| compound | symmetry | functional | color coordinate L* | a* | CIELAB yellow-blue coordinate b* | C* value in CIELAB color space |
|---|---|---|---|---|---|---|
| BaLaAg2 | P4/mmm | r2SCAN | 72 | 1 | 2 | 2 |
| orthorhombic Hf2TaCo2 | Immm | r2SCAN | 82 | -2 | 3 | 4 |
| tetragonal Mg3PdAg2 | P4/mmm | r2SCAN | 87 | 2 | 0.00 | 2 |
| tetragonal MgNb2Pt9 | P4/mmm | r2SCAN | 81 | 0.00 | -4 | 4 |
| rhombohedral NbV2C2 | R-3m | r2SCAN | 79 | 2 | 2 | 3 |
| orthorhombic Ta6Mo5Si | Immm | r2SCAN | 80 | 1 | 2 | 2 |
| tetragonal Ca2AgSb | P4/mmm | r²SCAN+rVV10 | 70 | 6 | -3 | 7 |
| tetragonal HfRuPdGa | I-4m2 | r2SCAN | 75 | -1 | 2 | 2 |
| Hf4Ir5Zn | P4/mmm | r2SCAN | 71 | 4 | 0.00 | 4 |
| Lu5In3O | I4/mcm | r2SCAN | 80 | -3 | 16 | 16 |
| trigonal Zr8C3As2N3 | P-3m1 | r2SCAN | 76 | 5 | 13 | 14 |
| trigonal Na2Tl7 | P-31m | r2SCAN | 91 | -1 | 2 | 2 |
| tetragonal BaCo2Si2 | I4/mmm | r2SCAN | 68 | 4 | -2 | 5 |
| orthorhombic NbFeRuIr | Pmmm | r2SCAN | 82 | -1 | 0.00 | 1 |
| orthorhombic BaMg6Sn6 | Immm | r2SCAN | 85 | -2 | -2 | 2 |
| tetragonal plutonium diselenide (PuSe2) | P4/nmm | r2SCAN | 67 | 3 | 20 | 20 |
| K2NaSnAs2 | Ibam | r²SCAN+rVV10 | 61 | 11 | 1 | 11 |
| Cu4BiP10 | R3m | r2SCAN | 68 | 2 | -3 | 3 |
| orthorhombic NbPt4 | Imma | r2SCAN | 83 | 0.00 | -1 | 1 |
| η-phase (Nb3Ni2Si) | - | r2SCAN | 79 | 1 | 0.00 | 1 |
| orthorhombic MgIn2Sn5 | Imm2 | r2SCAN | 94 | 0.00 | 0.00 | 0.00 |
| hexagonal LaIr3AuB | P6/mmm | r2SCAN | 75 | 7 | -1 | 7 |
| Mg3Ru2CuSn3 | P-62m | r2SCAN | 72 | 3 | -1 | 3 |
| monoclinic Ta3Nb4Mo4 | C2/m | r2SCAN | 82 | 0.00 | 3 | 3 |
| cubic NiIrZnSn | F-43m | r2SCAN | 73 | 0.00 | 5 | 5 |
| tetragonal tetrapalladium sulfide (Pd4S) | P-42_1c | r2SCAN | 73 | 5 | 0.00 | 5 |
| V5Mo7 | C2/m | r2SCAN | 82 | -1 | 2 | 2 |
| tetragonal Fe6IrGe | P4/mmm | r2SCAN | 81 | 2 | 4 | 4 |
| Ni5Zn | P-62m | r2SCAN | 84 | 2 | 4 | 5 |
| LaCuGa2Si | Imm2 | r2SCAN | 80 | -1 | -1 | 1 |
| cubic BaRuIn3 | Pm-3m | r2SCAN | 74 | 0.00 | 3 | 3 |
| D0a NbPt3 | - | r2SCAN | 80 | -1 | -2 | 2 |